Simulation summary

Q: What does binary-encounter-Bethe (BEB) theory on G0W0 levels//ωB97X-D3(BJ) give for gaseous ZnCl2(thf) (name: dichloro(tetrahydrofuran)zinc) (remark: not checked against measurements)?
A: The electron-impact TICS at 12 eV is 0.434 Å², the electron-impact TICS at 15 eV is 2.71 Å², the electron-impact TICS at 20 eV is 7.11 Å², the electron-impact TICS at 30 eV is 13.8 Å², the electron-impact TICS at 50 eV is 19.6 Å² and the electron-impact TICS at 70 eV is 21.1 Å².

Task: estimate the binary-encounter-Bethe (BEB) theory on G0W0 levels//ωB97X-D3(BJ) result for gaseous RuF3(NH2) (name: amidotrifluororuthenium) (remark: not checked against measurements; a ground state's spin is unsure).
Answer: electron-impact TICS at 12 eV 0.0600 Å², electron-impact TICS at 15 eV 0.636 Å², electron-impact TICS at 20 eV 2.70 Å², electron-impact TICS at 30 eV 6.12 Å², electron-impact TICS at 50 eV 9.53 Å² and electron-impact TICS at 70 eV 10.8 Å²

Task: estimate the binary-encounter-Bethe (BEB) theory on G0W0 levels//ωB97X-D3(BJ) result for gaseous MoSCl4 (name: tetrachlorosulfidomolybdenum) (remark: not checked against measurements).
Answer: electron-impact TICS at 12 eV 0.550 Å², electron-impact TICS at 15 eV 3.56 Å², electron-impact TICS at 20 eV 9.22 Å², electron-impact TICS at 30 eV 16.3 Å², electron-impact TICS at 50 eV 21.5 Å² and electron-impact TICS at 70 eV 22.3 Å²

Task: estimate the binary-encounter-Bethe (BEB) theory on G0W0 levels//ωB97X-D3(BJ) result for gaseous SnCl3(O2CH) (name: trichloro(formato)tin) (remark: not checked against measurements).
Answer: electron-impact TICS at 12 eV 0.00627 Å², electron-impact TICS at 15 eV 1.88 Å², electron-impact TICS at 20 eV 5.88 Å², electron-impact TICS at 30 eV 11.7 Å², electron-impact TICS at 50 eV 16.6 Å² and electron-impact TICS at 70 eV 17.7 Å²

Q: What does binary-encounter-Bethe (BEB) theory on G0W0 levels//ωB97X-D3(BJ) give for gaseous BCl2(NHtBu) (name: (tert-butylamino)dichloroborane) (remark: not checked against measurements)?
A: The electron-impact TICS at 12 eV is 0.336 Å², the electron-impact TICS at 15 eV is 2.46 Å², the electron-impact TICS at 20 eV is 7.56 Å², the electron-impact TICS at 30 eV is 14.9 Å², the electron-impact TICS at 50 eV is 21.0 Å² and the electron-impact TICS at 70 eV is 22.1 Å².

Task: estimate the binary-encounter-Bethe (BEB) theory on G0W0 levels//ωB97X-D3(BJ) result for gaseous WF5(NHtBu) (name: (tert-butylamido)pentafluorotungsten) (remark: not checked against measurements).
Answer: electron-impact TICS at 12 eV 0.108 Å², electron-impact TICS at 15 eV 0.976 Å², electron-impact TICS at 20 eV 5.11 Å², electron-impact TICS at 30 eV 12.5 Å², electron-impact TICS at 50 eV 19.6 Å² and electron-impact TICS at 70 eV 22.1 Å²

Task: estimate the binary-encounter-Bethe (BEB) theory on G0W0 levels//ωB97X-D3(BJ) result for gaseous SbHF2 (name: difluorohydridoantimony) (remark: not checked against measurements).
Answer: electron-impact TICS at 12 eV 0.109 Å², electron-impact TICS at 15 eV 0.499 Å², electron-impact TICS at 20 eV 1.79 Å², electron-impact TICS at 30 eV 3.90 Å², electron-impact TICS at 50 eV 5.80 Å² and electron-impact TICS at 70 eV 6.42 Å²

Task: estimate the binary-encounter-Bethe (BEB) theory on G0W0 levels//ωB97X-D3(BJ) result for gaseous PdF(hfac) (name: fluoro(hexafluoroacetylacetonato)palladium) (remark: not checked against measurements).
Answer: electron-impact TICS at 12 eV 0.259 Å², electron-impact TICS at 15 eV 1.41 Å², electron-impact TICS at 20 eV 4.85 Å², electron-impact TICS at 30 eV 12.0 Å², electron-impact TICS at 50 eV 19.8 Å² and electron-impact TICS at 70 eV 23.0 Å²